Calculated properties

At the r2SCAN+rVV10 level, an antipolar Pbca ZrO2 (011) slab in vacuum (8 cation layers) (3 adsorbed H2O per face per 74 Å² surface unit cell, indices based on a 10.1 × 5.3 × 5.1 Å unit cell) (remark: not checked against measurements; sensitive to the arrangement of H) shows an average bond distance in metal layer 7 counting from the face with the higher vacuum energy of 2.151 Å and an average bond distance in metal layer 8 counting from the face with the higher vacuum energy of 2.103 Å. According to r2SCAN+rVV10, a free-standing (001) slab of polar orthorhombic (Pca21) Hf0.5Zr0.5O2 with 12 cation layers (polar c axis, alternating Hf/Zr planes, (1×2) surface cell, 1 O²⁻ added to the positive face and as many removed from the negative face per 53 Å²) (remark: not checked against measurements) has an average bond length d_avg in cation layer 7 counted from the face on the positive side of the polarization of 2.140 Å, an average bond length d_avg in cation layer 8 counted from the face on the positive side of the polarization of 2.140 Å, an average bond length d_avg in cation layer 9 counted from the face on the positive side of the polarization of 2.139 Å, an average bond length d_avg in cation layer 10 counted from the face on the positive side of the polarization of 2.137 Å, an average bond length d_avg in cation layer 11 counted from the face on the positive side of the polarization of 2.133 Å and an average bond length d_avg in cation layer 12 counted from the face on the positive side of the polarization of 2.046 Å. According to r2SCAN+rVV10, a free-standing (011) film of 8 cation layers cut from polar orthorhombic (Pca21) HfO2 (polar axis c, 1×2 cell, with 3 × (OH⁻ added on the positive face and H⁺ added on the negative face) per 74 Å² cell) (remark: not checked against measurements; it may have no barrier to the lower form; only metastable) has an average bond length d_avg in cation layer 7 counted from the face on the positive side of the polarization of 2.126 Å and an average bond length d_avg in cation layer 8 counted from the face on the positive side of the polarization of 2.059 Å.